Calculated properties

An In atom (bonded to 6 O at 2.14 to 2.28 Å) in amorphous In-Ga-Zn-O (In:Ga:Zn = 4:1:1) (pristine, quenched model 2) was studied in LAK on r2SCAN geometries (remark: such values missed their lab check, which had only other elements; a learned potential made the glass), where its quadrupole coupling constant C_Q of ¹¹⁵In equals -156 MHz.
An In atom (bonded to 5 O; to 6 O without the defect; 2.32 Å from the defect) at an O vacancy holding one H (charge +1; as H on metal; the missing O was bonded to 2 In and 1 Ga; nearest metals Ga at 1.8 Å, In at 2.3 Å, In at 2.4 Å, Ga at 3.3 Å and In at 3.4 Å) in amorphous InGaZnO4 of low density (5.24 g/cm³) was studied in HSE06 on r2SCAN geometries (remark: such values missed their lab check, which had only other elements; a learned potential made the glass), where its quadrupole coupling constant C_Q of ¹¹⁵In equals -196 MHz.
Within HSE06 on r2SCAN geometries, an In atom (bonded to 5 O; 3.92 Å from the defect) at an O vacancy holding one H (charge +1; as H on metal; the missing O was bonded to 1 In and 3 Ga; nearest metals Ga at 1.8 Å, In at 2.0 Å, Ga at 2.5 Å, Ga at 2.7 Å and Ga at 3.0 Å) in amorphous In-Ga-O with In:Ga = 1:1 (remark: such values missed their lab check, which had only other elements; a learned potential made the glass) is found to have a quadrupole coupling constant C_Q of ¹¹⁵In of 331 MHz.
Within LAK on r2SCAN geometries, an In atom (bonded to 5 O; 3.45 Å from the defect) at interstitial H (charge -1; as H on metal; nearest metals In at 1.8 Å, In at 1.9 Å, In at 2.8 Å, In at 2.9 Å and In at 3.5 Å) in amorphous In2O3 (remark: such values missed their lab check, which had only other elements; a learned potential made the glass; usually not the lowest form at this charge) is found to have a quadrupole coupling constant C_Q of ¹¹⁵In of -132 MHz.